Simulation summary

Crystal & System & Method & Hirshfeld partial charge on boron [e] & sum of Hirshfeld atomic charges within each CH3 ligand [e] & net Hirshfeld charge on the N,N'-dimethylacetamidinato (Me-amd) ligand [e] & B Hirshfeld spin population & Spin population (Hirshfeld) of each Me ligand & Hirshfeld spin population on the N,N'-dimethylacetamidinato ligand \\
\hline
gaseous BMe2(Me-amd)⁺ & doublet, cation of: (N,N'-dimethylacetamidinato)dimethylborane & ωB97X-D3(BJ) & 0.15 & -0.05 & 0.94 & 0.02 & 0.01 & 0.97 \\